According to B3LYP-D4/C-PCM, the transition state in the aqueous cleavage of the Si-O bond of Si(CH3)3-OSiH3 (a cluster model of a low-k organosilicate) by HCl (3 further explicit waters, etchant at 1 mol/L, its parts already together, direct path with no adduct; at this point: Si-Cl forms, Si-O breaks and 2 H transfers) has an internuclear distance of the scissile Si–O bond to the leaving group of 1.998 Å, an unsigned wavenumber of the imaginary mode of 95 cm⁻¹, a length of the forming Si–Cl bond of 2.576 Å and a ∠(forming bond, bond to LG) of 176 °.
At the ωB97X-D3(BJ) level, the gas-phase reaction Si(CH3)3(OCH3) + Si(OCH3)(OSiH3)3 → Si(CH3)3(OSi(OSiH3)3) + CH3OCH3 (second reactant: a molecular model of a methoxy group; surface modeled: silica) shows a length of the reacting Si–O bond in the first reactant of 1.66 Å, a Mayer bond order in reactant 1 of the Si–O bond involved in the reaction of 1.12, a Si partial charge in the first reactant (Hirshfeld scheme) of 0.43 e, a d(C–O) of the reacting bond in the second reactant of 1.42 Å, a second-reactant Mayer bond order for the C–O bond that undergoes reaction of 0.87 and a q_Hirshfeld(C) in reactant 2 of -0.02 e.
At the B3LYP-D4/C-PCM level, the second transition state in the aqueous cleavage of the Si-O bond of Si(OH)3-OSi(OH)3 (a cluster model of SiO2) by H2O2 (keeping its O-O bond) (3 further explicit waters, etchant at 1 mol/L, associative path; at this point: H transfer) shows an internuclear distance of the scissile Si–O bond to the leaving group of 1.865 Å and an unsigned wavenumber of the imaginary mode of 579 cm⁻¹.
At the B3LYP-D4/C-PCM level, the first transition state in the aqueous cleavage of the Si-O bond of SiF3-OGe(OH)3 (a cluster model of SiGe's oxide) by OH⁻ (3 further explicit waters, etchant at 1 mol/L, associative path; at this point: Si-O forms and H transfer) shows an internuclear distance of the scissile Si–O bond to the leaving group of 1.584 Å, an unsigned wavenumber of the imaginary mode of 91 cm⁻¹, a length of the forming Si–O bond of 2.552 Å and a ∠(forming bond, bond to LG) of 82 °.